crystal; space group; system; theory; remark; result
cubic diamond (carbon); -; As–H defect pair (As_C–H_i), total spin moment of 1 μB in the +1 charge state and 0 μB in the 0 charge state, with a metastable structure in the +1 charge state; HISS; "the pair isn't bound at some charges; such barriers missed their lab check, and real ones can be far lower"; Marcus barrier for valence-band hole capture by the 0 charge state 1.67 eV
Al_4 cluster on a 1T-SnS2 monolayer; -; -; r²SCAN+rVV10; "this method missed its lab check; reactions weren't searched for, so a lower one may exist"; ΔE (surface-bond-breaking vs lowest-energy intact configuration) -5.27 eV
O_i in a-Ga-Zn-O (Ga:Zn = 1:1); -; site that relaxes to a peroxide ion in charge state 0, with one O bonded to two Ga at 1.92 and 1.93 Å and the second O to two Zn at 2.04 and 2.13 Å; r2SCAN; "a learned potential made the glass; not checked against measurements, and a related check on crystals missed; a single hole may be bound too weakly; one site in one model; may include the glass's own relaxation; includes a lasting rearrangement of the glass; a lower form of another sort isn't counted; the holes would rather be in the valence band"; correlation energy U -0.72 eV
bare Ir(111); -; ordered monolayer of the amine C10H6F17N (R-NH2 → RNH2*, R = 1H,1H,2H,2H-perfluorodecyl), 2.24 molecules per nm², 1 per cell; BEEF-vdW on rev-vdW-DF2 geometries; "not checked against measurements; a thicker slab probably binds a little more strongly"; ΔE_rxn per molecule (vs uncoated surface + gas, negative if favourable) -1.70 eV
the gas-phase ligand exchange MgCp2 + AlH3 → MgHCp + AlH2Cp; -; -; collision-limit rate theory on ωB97M-V//ωB97X-D3(BJ); "not checked against measurements; no saddle was found, and the real rate may be far lower"; "upper limit to log₁₀ k at 100 °C (high-pressure limit, k in cm³ molecule⁻¹ s⁻¹) -14.9; upper limit to log₁₀ k at 200 °C (high-pressure limit, k in cm³ molecule⁻¹ s⁻¹) -13.3; upper limit to log₁₀ k at 300 °C (high-pressure limit, k in cm³ molecule⁻¹ s⁻¹) -12.2; upper limit to log₁₀ k at 400 °C (high-pressure limit, k in cm³ molecule⁻¹ s⁻¹) -11.5"
MnCl2(10-14) surface; -; reaction Mn* + 2 Cl* + dmpe(g) → Mn vacancy + MnCl2(dmpe)(g) (dmpe = 1,2-bis(dimethylphosphino)ethane) at a top Mn atom (originally bonded to 5 Cl), surface unit cell of 1.58 nm²; r²SCAN+rVV10; not checked against measurements; overall reaction energy per atom removed 0.90 eV
NiSi; Pnma; O-O pair (O off-centre on a vacant Ni site), MnP type structure, 96-site supercell, 2.80 Å apart, on lattice sites 3.34 Å apart, sharing 1 host neighbour, each O beside 3 Si; r2SCAN; -; "V_rel(pair) − ΣV_rel(isolated defects) 0.8 Å3; largest displacement among the host lattice atoms 0.27 Å; partial charge on oxygen from Bader analysis -1.71 e; shortest oxygen-silicon distance 1.73 Å; O off-site displacement 1.16 Å"
TiC; Fm-3m; Os migration by the vacancy mechanism, on Ti's site, paired with a vacancy of Ti; PBEsol on r²SCAN geometries; "not checked against measurements; a lower path may be missing; activation energies built on it missed their lab check"; "migration barrier in all three dimensions 6.45 eV; E_saddle,max (solute hops) − E_min (solute–vacancy pair) 6.45 eV"
amorphous multicomponent oxide with In, Ga and Zn cations in a mole ratio of 2:1:3; -; "O atom (bonded to 1 In and 3 Zn; 3.36 Å from the defect) at an O vacancy (charge +2; the missing O was bonded to 1 Ga and 3 Zn; nearest metals Zn at 2.2 Å, Ga at 2.2 Å, Zn at 2.2 Å, Zn at 2.6 Å and Ga at 3.2 Å)"; r2SCAN; "not checked against measurements; a learned potential made the glass; includes a lasting rearrangement of the glass; without the cell's charged background, about 0.2 eV higher per unit of positive charge; with the core hole its sign may differ"; "initial-state ΔBE(O 1s) vs. the O mean in the defect-free film 0.03 eV; initial-state chemical shift of the O 1s XPS binding energy from the same atom's defect-free value -0.13 eV"
Cu; Fm-3m; Ni-C pair (Ni on Cu's site and interstitial C), 108-site supercell, 1.78 Å apart, sharing 4 host neighbours, C beside 5 Cu; RPBE on rescaled r²SCAN geometries; not checked against measurements; E_bind (> 0 attractive, < 0 repulsive) 0.489 eV
reaction AlH3(N(CH3)3)* → AlH3* + N(CH3)3* on Al-terminated Al3Ta(110) precovered with 7.2 Cl per nm²; -; 1.4 nm² surface supercell; r²SCAN+rVV10//rev-vdW-DF2; "the same calculation in rev-vdW-DF2 missed its lab check on clean surfaces' barriers; the layer has a lower arrangement that the search missed; the surface itself rearranges; may include a further rebuilding of the surface; further bonds break past the saddle"; "ETS relative to the gas-phase reactant -0.43 eV; transition-state energy relative to that on the clean surface, both referenced to the gas phase 0.70 eV"
OH/H-terminated Ge(100)-(2×1) (one of each per dimer, all OH on one side of the row); -; etch step (*Ge)2(*GeH)Ge(OH) + HF(g) + HF(g) → (*Ge)2GeF(OH) + *GeH2 + HF(g) (HF breaking the Ge-Ge dimer bond, with a second HF as the proton's relay), at the Ge (initially O 1.80 Å, Ge 2.44/2.45/2.51 Å) where the 2.51 Å bond breaks, 1.28 nm² cell area; rev-vdW-DF2//r²SCAN+rVV10; not checked against measurements; "coadsorption energy E_coads of both reactant molecules (negative = bound) -1.63 eV; ΔE (separated reactants → separated products) -0.46 eV; reaction energy ΔEr (free reactants to adsorbed products, desorption excluded) -0.85 eV; desorption energy of the gas-phase product 0.39 eV"
H interstitial in amorphous In-Mg-Zn-O (In:Mg:Zn = 3:1:2); -; charge -1, with H bonded to Zn at 1.80 Å, In at 2.02 Å, Mg at 2.28 Å, and 2.53 Å from the nearest O; r2SCAN; "a learned potential made the glass; this method's wavenumbers just missed their lab check"; "top harmonic frequency among the H vibrations 1151 1/cm; Bader net charge on hydrogen -0.53 e"
Tb-doped antipolar orthorhombic Pbca Hf0.5Zr0.5O2 with 18.8% Tb on the cation sites and 4.69% charge-compensating O vacancies on the O sites; -; zero stress, one Hf13Zr13Tb6O61 special quasirandom structure (SQS); r²SCAN+rVV10; "the antipolar phase is strongly distorted; a more distorted form of the stress-free antipolar phase is lower"; "mean Tb charge state from Bader partitioning, positive for electron loss 2.19 e; mean Hf charge state from Bader partitioning, positive for electron loss 2.72 e; mean Zr charge state from Bader partitioning, positive for electron loss 2.68 e; mean O charge state from Bader partitioning, positive for electron loss -1.37 e"
single Nb adatom at a close-packed step of fcc Co(100); -; -; r²SCAN+rVV10; "this method missed its lab check on metal adatoms; the adatom is metastable, as it's lower once it enters or rearranges the surface"; adsorption energy at the base of the step, with respect to an isolated atom (negative means binding) -5.825 eV
AlI3* on Al-terminated NiAl(100); -; -; r²SCAN+rVV10//rev-vdW-DF2; "the same calculation in rev-vdW-DF2 missed its lab check; some starts fell apart, so it may be short-lived"; "E_ads (negative if bound) -3.19 eV; formation energy referenced to solid Al and gas-phase HI and H2 -6.02 eV"